Simulation summary

According to r2SCAN+rVV10, a free-standing (011) film of 8 cation layers cut from monoclinic (P21/c) Hf0.5Zr0.5O2 (Hf and Zr in alternate planes, at -1.5% biaxial strain, bare) (remark: this method missed its lab check) has a Δd_7,8/d<sub>bulk</sub> (cation layers counted from the higher-vacuum-level face) of -9.5 %.
According to r2SCAN+rVV10, a freestanding (100)-oriented tetragonal ZrO<sub>2</sub> (P42/nmc) thin film with a thickness of 8 cation layers (Miller indices refer to a 3.6 × 3.6 × 5.2 Å cell, 1×2 supercell, clean surfaces) (remark: this method missed its lab check; it may have no barrier to the lower form; only metastable) has a Δd_7,8/d<sub>bulk</sub> (cation layers counted from the higher-vacuum-level face) of -23.7 %.